Calculated properties

formula; symmetry; case; functional; remark; result
Ba2LaPd4Sn3; P-4m2; neutral Pd vacancy (site 2 of 3), 30-atom cell; DFT (PBEsol); -; DOS within ~0.4 eV of EF 0.639 states/eV per atom
Ni5SnSe2; Fmmm; -; vdW-DF-cx; -; DOS within ~0.4 eV of EF 0.621 states/eV per atom
WAl5; P6_322; -; DFT (PBEsol); -; DOS within ~0.4 eV of EF 0.177 states/eV per atom
RuRhAl12; Amm2; neutral N interstitial, 28-atom cell; vdW-DF-C09; -; DOS within ~0.4 eV of EF 0.287 states/eV per atom
Ga5AlN5As; Cm; -; DFT (LDA); -; DOS within ~0.4 eV of EF 0.042 states/eV per atom
Nb4Mn4Ni4Al3Ga; P-43m; -; hybrid DFT (HSE06); -; DOS within ~0.4 eV of EF 0.531 states/eV per atom
Ti6Ru5Ir; Immm; -; DFT (LDA); -; DOS within ~0.4 eV of EF 0.541 states/eV per atom
Sr2Au2Bi; P4/mbm; Au-site In, 1 in 12; DFT (r2SCAN); -; DOS within ~0.4 eV of EF 0.491 states/eV per atom
InBi; P4/nmm; Si substituting for Bi, 12.5% Si; DFT (LDA); -; DOS within ~0.4 eV of EF 0.446 states/eV per atom
La2Pt4Al3Si; P-4m2; -; MN15-L; -; DOS within ~0.4 eV of EF 0.591 states/eV per atom
ordered W1.5Mo1.5Al; R32; Al-site Ga, 1 in 8; DFT (r2SCAN); -; DOS within ~0.4 eV of EF 0.384 states/eV per atom
Mn3Ru3ZnP4; P-6m2; B substituting for P (9-fold site), 1 in 12; DFT (r2SCAN); -; "DOS within ~0.4 eV of EF 0.385 states/eV per atom; spin polarization near EF -5.95 %; net spin magnetisation per cell 28.75 μB; maximum site-projected spin moment 3.316 μB"
NbWSi3C5; P3m1; C-site P (site 4 of 5), 1 in 20; r²SCAN+SOC; -; DOS within ~0.4 eV of EF 0.323 states/eV per atom
Cu6InO8; Fm-3m; -; rMS-RPBEl; -; DOS within ~0.4 eV of EF 0.433 states/eV per atom
ordered Nb3Se0.25S0.75; Fm-3; -; DFT (PBEsol); -; DOS within ~0.4 eV of EF 0.556 states/eV per atom
Pd5BiSe2; -; Bi-site In in a sheet, 1 in 4; hybrid DFT (HSE06); -; DOS within ~0.4 eV of EF 0.365 states/eV per atom
Ca2PtSi; P2_1/m; -; DFT (PBEsol); -; DOS within ~0.4 eV of EF 0.548 states/eV per atom
SrNi4O8; R-3m; -; DFT (PBEsol); -; "DOS within ~0.4 eV of EF 0.647 states/eV per atom; spin polarization near EF 45.24 %; maximum site-projected spin moment 0.994 μB"
CoNi14Cu; Amm2; neutral Ni vacancy (site 2 of 7), 48-atom cell; BEEF-vdW; -; "DOS within ~0.4 eV of EF 1.435 states/eV per atom; spin polarization near EF -68.51 %; net spin magnetisation per cell 29.39 μB; maximum site-projected spin moment 1.760 μB"
Pt3NiSe8; R-3m; -; OFR2; -; DOS within ~0.4 eV of EF 0.224 states/eV per atom
HfVCo4; F-43m; Hf-site Zr, 1 in 4; DFT (PBEsol); -; "DOS within ~0.4 eV of EF 1.621 states/eV per atom; spin polarization near EF -11.44 %; maximum site-projected spin moment 0.430 μB"
C15 PuRh2; -; -; DFT (PBEsol); -; "DOS within ~0.4 eV of EF 2.200 states/eV per atom; spin polarization near EF 76.63 %; maximum site-projected spin moment 4.786 μB"
SrMg2Sn4; P-1; Sn-site Ge (site 4 of 4), 1 in 16; r²SCAN+SOC; -; DOS within ~0.4 eV of EF 0.362 states/eV per atom
TaPd; P4/nmm; Pd-site Pb, 1 in 16; DFT (r2SCAN); -; DOS within ~0.4 eV of EF 0.646 states/eV per atom
ZnWN2; P6_3mc; -; SG4; -; DOS within ~0.4 eV of EF 0.055 states/eV per atom
RuIr3; P63/mmc; -; DFT (PBEsol); -; DOS within ~0.4 eV of EF 1.082 states/eV per atom
Ca6FeN5; P6_3/mcm; -; DFT (r2SCAN); doubtful: the cells may differ in a second way, such as a distortion that only some of them made, so their differences needn't come from the stated change; DOS within ~0.4 eV of EF 0.197 states/eV per atom
SrCa2Zn2; P4/mbm; Ca-site Cd, 25% Cd; DFT (PBEsol); -; DOS within ~0.4 eV of EF 0.719 states/eV per atom
NbPt; Pmma; -; DFT (LDA); -; DOS within ~0.4 eV of EF 0.832 states/eV per atom
Rh3Sn7; Im-3m; neutral Rh vacancy, 40-atom cell; DFT (PBEsol); -; DOS within ~0.4 eV of EF 0.434 states/eV per atom
ordered Hf0.5Ti0.5N; P6_3/mmc; neutral Hf on the Ti site, 32-atom cell; DFT (r2SCAN); -; DOS within ~0.4 eV of EF 0.117 states/eV per atom
VSnS2Se2; Cm; I substituting for Se (next to 1 Sn and 2 V), 1 in 12; DFT (r2SCAN); -; "DOS within ~0.4 eV of EF 0.314 states/eV per atom; spin polarization near EF 72.21 %; net spin magnetisation per cell 6.928 μB; maximum site-projected spin moment 1.498 μB"